{"compound": "amorphous indium gallium oxide with an atomic In:Ga ratio of 1:5", "system": "O atom (of a hydroxyl; neighbours Ga at 1.94 Å (which has 5 O), Ga at 2.02 Å (5 O); H at 0.974 Å; 0.97 Å from the defect) at interstitial H (charge +1; as a hydroxyl; nearest metals Ga at 2.4 Å, Ga at 2.5 Å, Ga at 2.9 Å, In at 3.0 Å and Ga at 3.1 Å)", "method": "LAK on r2SCAN geometries", "remark": "such values missed their lab check; a learned potential made the glass; includes a lasting rearrangement of the glass", "¹⁷O C_Q [MHz]": -6.06, "asymmetry parameter η of the electric field gradient tensor": 0.62}
{"compound": "amorphous indium gallium zinc oxide with an atomic ratio of In:Ga:Zn = 1:2:1", "system": "O atom (bonded to 1 In, 1 Ga and 1 Zn at 1.88 to 2.07 Å), undefected host, quenched structure no. 7", "method": "DFT (r2SCAN)", "remark": "such values missed their lab check; a learned potential made the glass", "¹⁷O C_Q [MHz]": 5.81, "asymmetry parameter η of the electric field gradient tensor": 0.09}
{"compound": "amorphous indium gallium oxide with an atomic In:Ga ratio of 2:1", "system": "O atom (bonded to 1 In and 2 Ga; 2.96 Å from the defect) at an O vacancy (charge 0; the missing O was bonded to 1 In and 2 Ga; nearest metals Ga at 1.7 Å, Ga at 2.0 Å, In at 2.4 Å, In at 2.9 Å and Ga at 3.7 Å)", "method": "DFT (r2SCAN)", "remark": "such values missed their lab check; a learned potential made the glass; it may ionize in a larger cell", "¹⁷O C_Q [MHz]": 5.62, "asymmetry parameter η of the electric field gradient tensor": 0.13}
{"compound": "amorphous indium gallium zinc oxide with an atomic ratio of In:Ga:Zn = 3:2:1", "system": "O atom (bonded to 2 In, 1 Ga and 1 Zn at 1.88 to 2.65 Å), undefected host, quenched structure no. 6", "method": "HSE06 on r2SCAN geometries", "remark": "such values missed their lab check; a learned potential made the glass", "¹⁷O C_Q [MHz]": 4.63}
{"compound": "amorphous In-Ga-Zn oxide (In:Ga:Zn = 2:1:3)", "system": "O atom (bonded to 2 Ga and 2 Zn; 3.20 Å from the defect) at interstitial H (charge +1; as a hydroxyl; nearest metals Zn at 2.3 Å, Zn at 2.5 Å, Zn at 2.5 Å, Zn at 2.6 Å and Ga at 2.8 Å)", "method": "LAK on r2SCAN geometries", "remark": "such values missed their lab check; a learned potential made the glass; the sign means little, as η is near 1", "¹⁷O C_Q [MHz]": -2.84}
{"compound": "amorphous indium gallium zinc oxide with an atomic ratio of In:Ga:Zn = 2:3:1", "system": "O atom (bonded to 1 In and 2 Ga; 3.60 Å from the defect) at interstitial H (charge +1; as a hydroxyl; nearest metals Ga at 2.4 Å, Ga at 2.5 Å, In at 2.7 Å, Ga at 2.9 Å and Ga at 3.0 Å)", "method": "HSE06 on r2SCAN geometries", "remark": "such values missed their lab check; a learned potential made the glass", "¹⁷O C_Q [MHz]": 4.72}
{"compound": "amorphous indium gallium zinc oxide with an atomic ratio of In:Ga:Zn = 3:1:1", "system": "O atom (bonded to 1 In, 1 Ga and 1 Zn; 2.58 Å from the defect) at interstitial H (charge -1; as H on metal; nearest metals In at 1.9 Å, In at 2.0 Å, Zn at 2.7 Å, Ga at 2.9 Å and In at 3.4 Å)", "method": "DFT (r2SCAN)", "remark": "such values missed their lab check; a learned potential made the glass; usually not the lowest form at this charge", "¹⁷O C_Q [MHz]": 5.51, "asymmetry parameter η of the electric field gradient tensor": 0.27}
{"compound": "amorphous indium zinc oxide with an atomic In:Zn ratio of 2:1", "system": "O atom (bonded to 3 In and 1 Zn; 3.26 Å from the defect) at interstitial H (charge +1; as a hydroxyl; nearest metals Zn at 2.4 Å, In at 2.8 Å, In at 2.8 Å, In at 2.9 Å and In at 3.2 Å)", "method": "LAK on r2SCAN geometries", "remark": "such values missed their lab check; a learned potential made the glass", "¹⁷O C_Q [MHz]": -3.03}
{"compound": "amorphous gallium zinc oxide with an atomic Ga:Zn ratio of 1:2", "system": "O atom (bonded to 2 Ga and 2 Zn; to 1 Ga and 2 Zn without the defect; 3.75 Å from the defect) at an O vacancy (charge +2; the missing O was bonded to 1 Ga and 2 Zn; nearest metals Ga at 1.9 Å, Zn at 2.6 Å, Zn at 3.0 Å, Ga at 3.0 Å and Zn at 3.6 Å)", "method": "LAK on r2SCAN geometries", "remark": "such values missed their lab check; a learned potential made the glass", "¹⁷O C_Q [MHz]": 2.79}
{"compound": "amorphous gallium zinc oxide with an atomic Ga:Zn ratio of 2:1", "system": "O atom (bonded to 1 Ga and 2 Zn at 1.85 to 1.94 Å), undefected host, quenched structure no. 8", "method": "DFT (r2SCAN)", "remark": "such values missed their lab check; a learned potential made the glass", "¹⁷O C_Q [MHz]": 4.93, "asymmetry parameter η of the electric field gradient tensor": 0.43}
{"compound": "amorphous indium zinc oxide with an atomic In:Zn ratio of 1:2", "system": "O atom (bonded to 1 In and 3 Zn at 1.95 to 2.18 Å), undefected host, quenched structure no. 5", "method": "DFT (r2SCAN)", "remark": "such values missed their lab check; a learned potential made the glass", "¹⁷O C_Q [MHz]": 2.03, "asymmetry parameter η of the electric field gradient tensor": 0.67}
{"compound": "amorphous gallium zinc oxide with an atomic Ga:Zn ratio of 1:1", "system": "O atom (bonded to 1 Ga and 2 Zn; 3.90 Å from the defect) at interstitial H (charge -1; as H on metal; nearest metals Ga at 1.6 Å, Zn at 2.1 Å, Ga at 2.9 Å, Zn at 3.0 Å and Zn at 3.3 Å)", "method": "DFT (r2SCAN)", "remark": "such values missed their lab check; a learned potential made the glass; usually not the lowest form at this charge", "¹⁷O C_Q [MHz]": -4.09, "asymmetry parameter η of the electric field gradient tensor": 0.88}
{"compound": "amorphous gallium zinc oxide with an atomic Ga:Zn ratio of 5:1", "system": "O atom (bonded to 2 Ga and 1 Zn at 1.82 to 2.06 Å), undefected host, quenched structure no. 7", "method": "HSE06 on r2SCAN geometries", "remark": "such values missed their lab check; a learned potential made the glass", "¹⁷O C_Q [MHz]": 4.65}